Simulation summary

Crystal & System & Theory & Remark & Result \\
\hline
amorphous Ga-Zn oxide (Ga:Zn = 1:2) & Zn atom (bonded to 4 O at 1.94 to 2.13 Å), defect-free, quenched sample 1 & r2SCAN meta-GGA & such values missed their lab check; a learned potential made the glass & C_Q (e²qQ/h) of ⁶⁷Zn 24.4 MHz; EFG tensor asymmetry 0.76 \\
amorphous In-Zn oxide (In:Zn = 1:2) & Zn atom (bonded to 4 O; 3.94 Å from the defect) at interstitial H (charge -1; as H on metal; nearest metals Zn at 1.6 Å, In at 1.9 Å, Zn at 2.7 Å, Zn at 2.8 Å and Zn at 2.8 Å) & LAK on r2SCAN geometries & such values missed their lab check; a learned potential made the glass; the structure isn't a minimum in HSE06; usually not the lowest form at this charge & C_Q (e²qQ/h) of ⁶⁷Zn 26.2 MHz \\
a-InZnO (In:Zn = 1:3) & Zn atom (neighbours O at 1.95, 2.00 and 2.05 Å; H at 1.69 Å; nearest metal Zn at 2.93 Å; 1.69 Å from the defect) at interstitial H (charge -1; as H on metal; nearest metals Zn at 1.7 Å, In at 1.9 Å, Zn at 2.6 Å, Zn at 2.8 Å and Zn at 3.2 Å) & HSE06 on r2SCAN geometries & such values missed their lab check; a learned potential made the glass; usually not the lowest form at this charge & C_Q (e²qQ/h) of ⁶⁷Zn 16.2 MHz; EFG tensor asymmetry 0.89 \\
amorphous Ga-Zn oxide (Ga:Zn = 1:5) & Zn atom (bonded to 4 O; 2.74 Å from the defect) at an O vacancy (charge +2; the missing O was bonded to 1 Ga and 2 Zn; nearest metals Zn at 2.3 Å, Zn at 2.6 Å, Zn at 2.7 Å, Zn at 2.7 Å and Ga at 3.1 Å) & HSE06 on r2SCAN geometries & such values missed their lab check; a learned potential made the glass; includes a lasting rearrangement of the glass & C_Q (e²qQ/h) of ⁶⁷Zn 16.8 MHz \\
a-InGaZnO (In:Ga:Zn = 5:1:6) & Zn atom (bonded to 3 O; to 5 O without the defect; 3.47 Å from the defect) at interstitial H (charge -1; as a hydroxyl; nearest metals Zn at 2.4 Å, Zn at 2.5 Å, In at 2.6 Å, In at 2.6 Å and In at 3.1 Å) & LAK on r2SCAN geometries & such values missed their lab check; a learned potential made the glass; it may ionize in a larger cell; metals trap two of the electrons, and in HSE06 such forms are almost never as stable as charge +1; includes a lasting rearrangement of the glass & C_Q (e²qQ/h) of ⁶⁷Zn 51.6 MHz \\
a-InGaZnO (In:Ga:Zn = 2:2:1) & Zn atom (bonded to 4 O; 2.75 Å from the defect) at interstitial H (charge -1; as H on metal; nearest metals Ga at 1.7 Å, Zn at 1.8 Å, Zn at 2.7 Å, Ga at 3.0 Å and Ga at 3.1 Å) & HSE06 on r2SCAN geometries & such values missed their lab check; a learned potential made the glass; usually not the lowest form at this charge; the sign means little, as η is near 1 & C_Q (e²qQ/h) of ⁶⁷Zn -16.4 MHz \\
amorphous form of InGaZnO$_4$ & Zn atom (bonded to 5 O; 3.86 Å from the defect) at an O vacancy (charge 0; the missing O was bonded to 1 In and 2 Ga; nearest metals Ga at 1.9 Å, In at 2.2 Å, Ga at 3.0 Å, In at 3.0 Å and Zn at 3.5 Å) & LAK on r2SCAN geometries & such values missed their lab check; a learned potential made the glass; includes a lasting rearrangement of the glass & C_Q (e²qQ/h) of ⁶⁷Zn 21.2 MHz \\
a-InGaZnO (In:Ga:Zn = 4:2:3) & Zn atom (neighbours O at 1.94, 2.06 and 2.08 Å; H at 1.63 Å; nearest metal In at 3.13 Å; 1.63 Å from the defect) at interstitial H (charge -1; as H on metal; nearest metals Zn at 1.6 Å, In at 1.9 Å, In at 2.4 Å, In at 3.1 Å and In at 3.2 Å) & LAK on r2SCAN geometries & such values missed their lab check; a learned potential made the glass; usually not the lowest form at this charge; includes a lasting rearrangement of the glass & C_Q (e²qQ/h) of ⁶⁷Zn -19.6 MHz; EFG tensor asymmetry 0.49 \\
a-InGaZnO (In:Ga:Zn = 1:2:1) & Zn atom (bonded to 5 O; 3.24 Å from the defect) at interstitial H (charge -1; as H on metal; nearest metals Zn at 1.8 Å, In at 1.9 Å, Zn at 2.8 Å, Ga at 3.0 Å and Zn at 3.2 Å) & HSE06 on r2SCAN geometries & such values missed their lab check; a learned potential made the glass; usually not the lowest form at this charge; includes a lasting rearrangement of the glass & C_Q (e²qQ/h) of ⁶⁷Zn 19.0 MHz \\
a-InGaZnO (In:Ga:Zn = 4:1:1) & Zn atom (bonded to 5 O; to 6 O without the defect; 3.84 Å from the defect) at an O vacancy holding one H (charge +1; as H on metal; the missing O was bonded to 4 In; nearest metals In at 2.0 Å, In at 2.3 Å, In at 2.6 Å, In at 2.6 Å and In at 3.5 Å) & HSE06 on r2SCAN geometries & such values missed their lab check; a learned potential made the glass & C_Q (e²qQ/h) of ⁶⁷Zn 15.5 MHz \\
a-InGaZnO (In:Ga:Zn = 2:1:1) & Zn atom (bonded to 6 O at 2.01 to 2.22 Å), defect-free, melt-quenched sample 2 & r2SCAN meta-GGA & such values missed their lab check; a learned potential made the glass & C_Q (e²qQ/h) of ⁶⁷Zn 14.8 MHz; EFG tensor asymmetry 0.19 \\
a-InGaZnO (In:Ga:Zn = 1:1:2) & Zn atom (bonded to 5 O at 2.01 to 2.24 Å), defect-free, melt-quenched sample 4 & r2SCAN meta-GGA & such values missed their lab check; a learned potential made the glass & C_Q (e²qQ/h) of ⁶⁷Zn -8.4 MHz; EFG tensor asymmetry 0.89 \\